DFT results

Cu(111) on Si3N4(0001) (α-silicon nitride structure) by r2SCAN+rVV10 (remark: this method failed its lab check) → interfacial work of separation 1.82 J/m2, W_adh (upper limit 2 × metal surface energy) 1.82 J/m2, wetting angle θ 91 degrees
Nb3Rh on In2AsP(110) by r²SCAN → interfacial energy 0.37 J/m2
monolayer PdSe2 supported on Zn(0001) by r2SCAN+rVV10 with HSE06 band edges (remark: this method failed a lab check: a barrier's change between two contacts, against spectra) → Schottky barrier height for electrons 0.756 eV, Schottky barrier height for holes 1.489 eV
F-43m BeS(110) on F-43m BAs(110) by r2SCAN+rVV10 → valence band offset ΔE_v (positive if lower in BAs) -2.41 eV
amorphous Ti0.7Nb0.3O2.15 on GaN by r2SCAN with hybrid band edges (remark: a learned potential made the glass) → VBO (hole barrier) 1.139 eV
K0.5Ag0.5TaO3/K0.5Na0.5TaO3 interface (substrate: K0.5Na0.5TaO3(001)) by a dielectric-dependent hybrid + SOC → valence band offset ΔE_v (positive if lower in K0.5Na0.5TaO3) 0.311 eV, calculated band gap E_g of K0.5Ag0.5TaO3 3.587 eV, calculated band gap E_g of K0.5Na0.5TaO3 3.946 eV
tetragonal InGaAs2(100) [zincblende (110)] on top of cubic Cs2PtCl6(110) by r2SCAN+rVV10 with HSE06 band edges → valence band offset ΔE_v (positive if lower in Cs2PtCl6) 2.42 eV, conduction band offset ΔE_c (positive if lower in Cs2PtCl6) -0.18 eV
InAlP (In content 6.25%)/GaAsP (P content 18.75%) interface (substrate: GaAs0.8125P0.1875(001)) by HSE06 + SOC → conduction band offset ΔE_c (positive if lower in In0.0625Al0.9375P) 0.400 eV, valence band offset ΔE_v (positive if lower in GaAs0.8125P0.1875) -0.844 eV, calculated band gap E_g of In0.0625Al0.9375P 1.999 eV, calculated band gap E_g of GaAs0.8125P0.1875 1.554 eV
TaSi2/Si(001), with Ag segregated at the interface by r²SCAN → interfacial energy 1.60 J/m2
chalcopyrite MgGeAs2(100) on top of chalcopyrite MgGeP2(100), lattice match 3 by r2SCAN+rVV10 with HSE06 band edges (remark: not checked against measurements) → valence band offset ΔE_v (positive if lower in MgGeP2) 0.52 eV, conduction band offset ΔE_c (positive if lower in MgGeP2) -0.05 eV
tetragonal InGaP2(112) [zincblende (110)] covered by cubic GaAs(110), lattice match 2 by r2SCAN+rVV10 → interfacial work of separation 1.79 J/m2, shortest interatomic distance across the interface 2.36 Å, interface dipole 0.01 eV
Zn0.875Mg0.125S0.6875Te0.3125/Zn0.375Cd0.4375Mg0.1875S interface (substrate: ZnSe(001)) by HSE06 + SOC → conduction band offset ΔE_c (positive if lower in Zn0.875Mg0.125S0.6875Te0.3125) -0.312 eV, valence band offset ΔE_v (positive if lower in Zn0.375Cd0.4375Mg0.1875S) 1.061 eV, calculated band gap E_g of Zn0.875Mg0.125S0.6875Te0.3125 2.100 eV, calculated band gap E_g of Zn0.375Cd0.4375Mg0.1875S 2.849 eV
hexagonal LiO(0001) covered by cubic YIr2(111) by r2SCAN+rVV10 → shortest interatomic distance across the interface 2.11 Å, interface dipole 2.29 eV
Pm-3m VRh3(110) on I-42d CuGaS2(110) by r2SCAN+rVV10 (remark: this method failed a lab check: work of separation) → interfacial work of separation 2.95 J/m2
cubic BAs(110) on top of cubic MgAl2O4(110) by r2SCAN+rVV10 with HSE06 band edges → valence band offset ΔE_v (positive if lower in MgAl2O4) 4.29 eV, conduction band offset ΔE_c (positive if lower in MgAl2O4) -1.23 eV
monolayer MoSi2N4 supported on Sc(0001) by r2SCAN+rVV10 → work of adhesion W_adh for rigid separation 0.783 J/m2, height of the monolayer above the substrate surface 2.319 Å, WF of the contact 3.615 eV, ΔE_vac on adding the sheet -0.301 eV
Cu3Au-type PaIr3(100) covered by β-Mo2N(001) by r2SCAN+rVV10 → interfacial work of separation 4.76 J/m2, shortest interatomic distance across the interface 2.32 Å, contact potential -1.33 eV
ZrGa on ZnO(0001) by r²SCAN → interfacial energy -3.80 J/m2
perovskite CaSnO3(010) covered by orthorhombic BaTiO3(100) by r2SCAN+rVV10 → interfacial work of separation 2.68 J/m2, shortest interatomic distance across the interface 1.95 Å
orthorhombic Cu2CdGeS4(010) on top of wurtz-stannite Cu2CdSiSe4(010) by r2SCAN+rVV10 with HSE06 band edges → valence band offset ΔE_v (positive if lower in Cu2CdSiSe4) -0.19 eV, conduction band offset ΔE_c (positive if lower in Cu2CdSiSe4) -0.06 eV
Au5Sn on 3C-SiC(110) by r2SCAN with HSE06 band edges (remark: this method failed its lab check) → Schottky barrier height for electrons 0.38 eV, Schottky barrier height for holes 1.84 eV
interface between crystalline AlTi and a-HfSiO4, with 4.5 interfacial O atoms per nm² by r²SCAN (remark: a learned potential made the glass) → separated-electrode WF 4.123 eV, work of adhesion W_ad for rigid separation 1.965 J/m2
InP3/ZnS(110) by r²SCAN → interfacial energy 0.83 J/m2
cubic YB12(111) covered by hexagonal Hf(0001) by r2SCAN+rVV10 → interfacial work of separation 8.49 J/m2, shortest interatomic distance across the interface 2.43 Å, contact potential -1.41 eV